According to r²SCAN on HSE06 geometries, a defect pair of a H interstitial and a Fe-for-Ga substitution in wurtzite gallium nitride (P63mc, No. 186) (charge 0, spin 2, about Cs symmetry, nucleus: Ga with 4 N at 1.94 to 1.96 Å, 2.93 Å from the atom with the most spin, mean of 2 alike) (remark: the isotropic part lacks core polarization; in a test radical the isotropic part was over 25% off the all-electron value) has an isotropic ⁶⁹Ga hyperfine coupling a of 8.42 MHz and an axial ⁶⁹Ga hyperfine coupling b (A∥ = a + 2b) of 0.90 MHz.